DFT results

Ge3SSe2 (space group P-3m1)
functional: PET-MAD-S 1.6 (machine-learned potential)
enthalpy of formation: -0.15 eV per atom

TiHfNb3Ru5 (space group Pm)
functional: PBEsol
remark: doubtful: it includes the strain energy of another functional's geometry
enthalpy of formation: -0.38 eV per atom

HfTaC2 (space group R-3m)
functional: LDA
remark: doubtful: it includes the strain energy of another functional's geometry
enthalpy of formation: -0.94 eV per atom

Mg2TiSiO6 (space group Cm)
functional: r2SCAN
enthalpy of formation: -3.11 eV per atom

Cu3PBi (space group P-6m2)
functional: PBE+D3
enthalpy of formation: 0.32 eV per atom

thiospinel zinc thiochromite
functional: PET-OMat-S (machine-learned potential)
enthalpy of formation: -0.78 eV per atom

Hf2WTaO8 (space group Cmmm)
functional: LDA
enthalpy of formation: -3.17 eV per atom

V6Ni6C (space group Fd-3m)
functional: PBE
enthalpy of formation: -0.19 eV per atom

Sn2GeSi3Sb8 (space group Pm)
functional: PBEsol
enthalpy of formation: 0.25 eV per atom

LaCuMo2O6 (space group P4/mmm)
functional: revPBE
remark: doubtful: it includes the strain energy of another functional's geometry
enthalpy of formation: -1.73 eV per atom

Al4NSb3 (space group Cmmm)
functional: PBEsol
remark: doubtful: it relaxed to a cell whose proportions differ from the given one's by over 8%
enthalpy of formation: 0.28 eV per atom

Ba4TlCdSn2 (space group R-3m)
functional: SevenNet-0 (machine-learned potential)
enthalpy of formation: -0.57 eV per atom

ScMn2 (space group P63/mmc)
functional: PBE
remark: doubtful: it includes the strain energy of another functional's geometry
enthalpy of formation: -0.10 eV per atom

In3GaP4 (space group R3m)
functional: PBE
remark: doubtful: it includes the strain energy of another functional's geometry
enthalpy of formation: -0.25 eV per atom

Al2NP (space group P-6m2)
functional: MACE-MPA-0+D3(BJ) (machine-learned potential)
enthalpy of formation: -0.10 eV per atom

Ge2Si3C3Sn2 (space group R3m)
functional: PBEsol
remark: doubtful: it includes the strain energy of another functional's geometry
enthalpy of formation: 0.35 eV per atom